Computed values

formula & symmetry & case & method & remark & result \\
\hline
ordered Sn$_{0.375}$Si$_{0.625}$ & Cm & - & DFT-PBEsol & - & formation energy from the elements 0.11 eV per atom \\
MoReTe$_{4}$ & P-6m2 & - & DFT-PBE & doubtful: it includes the strain energy of another functional's geometry & formation energy from the elements 0.07 eV per atom \\
Sn$_{3}$GeSi$_{2}$N$_{8}$ & Pm & -1.6% biaxial strain in the (010) plane & PBE0@PBE & - & theoretical smallest valence-to-conduction band gap at the same k-point 3.409 eV \\
In$_{2}$GaSe$_{2}$S$_{2}$ & P3m1 & at 2 GPa & r2SCAN+D3(BJ) & - & a 3.927 Å; lattice constant c 12.78 Å; density 5.074 g cm⁻³; average nearest-neighbour interatomic distance 2.464 Å; smallest first-neighbour distance of indium 2.505 Å; maximum distance from In to its first-shell neighbors 2.766 Å \\
SrHfO3 & Imma & - & DFT-PBE & - & atomic volume 13.9 Å3/atom \\
Zr$_{2}$TiPtSi$_{4}$ & Pm & -1% biaxial strain in the (001) plane & DFT-PBE & - & electronic DOS in a window of about ±0.2 eV centered on the Fermi energy 0.497 states/eV per atom; E$_{strained}$ − E$_{unstrained}$ 2.066 meV atom⁻¹; average in-plane normal stress (+ tensile, − compressive) -1.950 GPa \\
Ti4PdPt3Ge4 & P-43m & - & PET-MAD-S 1.6 (machine-learned potential) & - & polycrystalline longitudinal elastic wave velocity v$_{l}$ 4.937 km/s; S-wave velocity of the polycrystalline material 2.586 km/s; elastic-constant Debye temperature T$_{D}$ 331.9 K \\
manganese metagermanate ilmenite & - & -3.6% uniaxial strain along [0001] & SevenNet-l3i5 (machine-learned potential) & - & E$_{strained}$ − E$_{unstrained}$ 8.910 meV atom⁻¹; longitudinal stress in uniaxial tension (+) or compression (−) -7.139 GPa \\
LiInO2 & I41/amd & -2.4% biaxial strain in the (001) plane & DFT-PBEsol & - & electron effective mass m* 0.27 m0 \\
Al4TeSe2S & P3m1 & - & MACE-MPA-0+D3(BJ) (machine-learned potential) & - & wavenumber of the lowest-lying optical phonon at the Brillouin zone centre (negative if imaginary) 20.67 cm-1 \\
V3BiSb & R-3m & +0.5% biaxial strain in the (0001) plane & DFT-r2SCAN & - & atomic volume 18.4 Å3/atom \\
WNi & P4/mmm & +0.8% biaxial strain in the (001) plane & DFT-r2SCAN & - & electronic DOS in a window of about ±0.2 eV centered on the Fermi energy 0.822 states/eV per atom; Fermi-surface average of v$_{F}$ 4.313 10⁵ m/s; E$_{strained}$ − E$_{unstrained}$ 2.165 meV atom⁻¹; average in-plane normal stress (+ tensile, − compressive) 3.381 GPa \\
As$_{2}$Te$_{3}$ (arsenic telluride) & - & two-dimensional (2D) nanosheet, +1.6% biaxial strain in its plane & r2SCAN+D3(BJ) & - & ionisation energy 4.97 eV \\
Ga3AlO6 & Cm & - & PBE+SOC & - & orientationally averaged effective hole mass (harmonic average) 3.640 m0 \\
PbCaFeNbO$_{6}$ & F-43m & - & AM05 & not the ground state & electronic DOS in a window of about ±0.2 eV centered on the Fermi energy 0.201 states/eV per atom; spin polarisation near the Fermi level 6.45 %; maximum local spin moment 3.886 Bohr magnetons \\
MgAgAs-type ScAuSn & - & - & DFT-HSE06 & - & theoretical smallest valence-to-conduction band gap at the same k-point 1.825 eV \\